DFT results

Calculations on tetragonal AlAs$_4$GaMgSn (I$\bar{4}$) (at 1 gigapascals) with GGA-PBEsol yield a lowest optical phonon frequency at Γ (imaginary shown as negative) of 63.37 1/cm.

Calculations on rhombohedral Br$_2$CY$_2$ (R$\bar{3}$m) (+3.6% shear deformation between [11$\bar{2}$0] and [0001]) with rVV10 yield a lowest optical phonon frequency at Γ (imaginary shown as negative) of 74.14 1/cm.

With r2SCAN meta-GGA, we obtain for cubic AuSbSr$_2$ (Fm$\bar{3}$m) a lowest optical phonon frequency at Γ (imaginary shown as negative) of 44.84 1/cm, a mean κ$_{lat}$ (T = 300 K) of 0.882 W/m-K and an average lattice thermal conductivity of the isotopically pure crystal at room temperature of 0.883 W/m-K.

Calculations on triclinic BiIrO$_6$Sr$_2$ (P$\bar{1}$) with SevenNet-l3i5 (machine-learned potential) (remark: not the ground state) yield a lowest optical phonon frequency at Γ (imaginary shown as negative) of 59.70 1/cm.